Calculated properties

InGaNAs in P3m1, No. 156 / r²SCAN (remark: doubtful: it includes the strain energy of another functional's geometry) / E_form -0.19 eV per atom
Bi3SbTe6 in Cm, No. 8 / PBEsol+D3 / harmonic average of the effective mass of holes over crystal directions 0.132 mₑ
In2Bi (11-20) in P63/mmc, No. 194, 8.1 Å film / GGA-PBEsol / DOS near E_F (about ±0.2 eV) 0.334 states/eV per atom
Sn3GeO8 in Immm / MACE-MPA-0 (machine-learned potential) / volume per atom 11.8 A^3/atom
ordered Hf0.25Ti0.75O2 in Cmmm, No. 65, O-site N (site 2 of 3), 12.5% N / HSE (remark: doubtful) / calculated largest gap near E_F 1.882 eV
ordered PbS0.5Se0.5 (110) in P2/m, No. 10, 11.0 Å film / GGA-PBEsol / surface energy σ 0.47 J m⁻²
SnBiSbTe4 in R-3m, No. 166 / LDA / harmonic average of the effective mass of holes over crystal directions 0.144 mₑ
CoPd in R-3m, (11-20) surface, 6.7 Å film / GGA-PBE / surface energy σ 1.71 J m⁻²
lithium iodate (LiIO3) in P3, No. 143, neutral F interstitial, 30-atom cell / r²SCAN / total spin moment per cell 1 Bohr magnetons / largest local magnetic moment (spin contribution) 0.129 Bohr magnetons
Hf2N2ClBr in R3m, No. 160, 2D form, 3 layers / PBE+D3(BJ) / cleaving energy 0.31 J m⁻²
MoRu2Ir2Al4 in P3m1, No. 156, neutral vacant Al site (next to 6 Al and 4 Ir), 36-atom cell / r²SCAN (remark: doubtful: a label or description may not fit the structure that was computed) / average outward displacement of the defect's nearest neighbors -0.214 angstrom
ZrSnSe4 in P2/m, sheet, 2 layers / LDA / DOS near E_F (about ±0.2 eV) 0.254 states/eV per atom
Si2CGe in R3m / PW91 (remark: doubtful: it includes the strain energy of another functional's geometry) / E_form 0.40 eV per atom
LuGaO3 (11-20) in R3c, No. 161, 10.8 Å film / GGA-PBE / calculated band gap 2.61 eV
TiSnS4 in P-3m1, No. 164, neutral vacant S site (next to 3 Ti), 24-atom cell, from the pure elements / PBE+D3(BJ) / E_form 2.57 eV
W3S5Se in Cm, sheet, 1 layer / GLLB-SC / harmonic average of the effective mass of holes over crystal directions 0.410 mₑ